tetragonal Zn2SSe [P-4m2, #115], at 4.5 GPa; hybrid DFT (HSE06); change in volume: -5.649 %
trigonal GaAl2P3 [P3m1, #156], at 2 GPa; DFT (r2SCAN); change in volume: -2.098 %
trigonal GaAl2N3 [P-3m1, #164], at 12 GPa; DFT (r2SCAN); change in volume: -4.051 %
tetragonal Cs2Ba2AsSb [P4mm, #99], at 0.5 GPa; DFT (r2SCAN); change in volume: -3.372 %
ZrSn2S4Se2 [P3m1], at 3 GPa; r2SCAN+D3(BJ); change in volume: -7.377 %
ZrPd2Au [I4/mmm], at 10 GPa; DFT (r2SCAN); change in volume: -4.835 %
SrPbP [P4/nmm], at 3 GPa; DFT (r2SCAN); change in volume: -6.083 %
trigonal AsP [P-3m1, #164], at 2 GPa; r2SCAN+D3(BJ); change in volume: -9.688 %
rhombohedral Na2CaGeCl6 [R3, #146], at 2 GPa; DFT (r2SCAN); change in volume: -5.784 %
rhombohedral CS2 [R-3c, #167], at 2 GPa; r2SCAN+D3(BJ); change in volume: -16.30 %
tetragonal MnCo2Pd [P4mm, #99], at 9 GPa; DFT (r2SCAN); change in volume: -4.968 %
trigonal Hf3TiSe5Te3 [P3m1, #156], at 4 GPa; r2SCAN+rVV10; change in volume: -8.994 %